{"compound": "monoclinic AgInMg2S4(31-3) surface", "space_group": "Cm", "method": "r²SCAN+rVV10", "surface energy [J/m²]": 0.67}
{"compound": "orthorhombic HfIrZn(210) surface", "space_group": "Pnma", "method": "r2SCAN meta-GGA", "surface energy [J/m²]": 1.57}